DFT results

gaseous Hf(allyl)(NMe2)3⁺, doublet, cation of: (allyl)tris(dimethylamido)hafnium
functional: ωB97X-D3(BJ)
smallest N-Hf-allyl angle: 107 degrees
largest N-Hf-allyl angle: 114 degrees